DFT results

crystal & symmetry & system & functional & result \\
\hline
Zr4Ru7Ge6 & Im-3m, No. 229 & - & HSEsol & density of states within about 0.4 eV of the Fermi energy 0.222 states/eV per atom \\
Zr3GeSi & C2/m & Sb substituting for Si, 1 in 6 & DFT-r2SCAN & lattice parameter along the a axis 10.18 Å; b-axis length 10.18 Å; lattice constant c 3.754 Å; mean distance between the dopant and its 9 nearest neighbours 2.876 Å; change in average atomic volume 1.801 % \\
A15 Mo3Si & Pm-3n, No. 223 & Pb substitutional on Mo (Pb_Mo), site fraction 1/24 & DFT-r2SCAN & lattice parameter along the a axis 4.926 Å; mean distance between the dopant and its 14 nearest neighbours 2.932 Å; change in average atomic volume 2.220 % \\
Nb5B2As & Fmmm, No. 69 & neutral Nb-site vacancy (V_Nb) (3-fold site), 32-atom simulation cell, with respect to the elemental phases & PET-OMAD-S (machine-learned potential) & formation energy 3.22 eV \\